Calculated properties

Calculations on zirconium-site gallium (Ga_Zr) in m-zirconia (spin magnetic moments of 1 and 0 μB in charge states 0 and -1, respectively) with r2SCAN + one-dimensional multiphonon theory with HSE06 coupling (remark: the same atoms are lower as another defect; the host also self-traps holes; from an extrapolated curve; such values missed their lab check badly, and real capture can be far faster) yield a direct nonradiative multiphonon hole capture cross section at T = 300 K, initial charge state -1 of 4.3e-15 cm².
Calculations on the ligand transfer F* + Al(CH3)3 → CH3* + AlF(CH3)2, which hands CH3 to a top Sc atom (originally bonded to 6 F) on sixfold-coordinated site on ScF3(100) (surface unit cell of 1.62 nm²) with r2SCAN+rVV10 yield a bond distance of the new C–Sc bond in the final state of 2.17 Å.